Calculated properties

Task: estimate the rSCAN result for hexagonal PtBaSb (P-6m2) (remark: doubtful: it includes the strain energy of another functional's geometry).
Answer: ΔH_f -1.06 eV/atom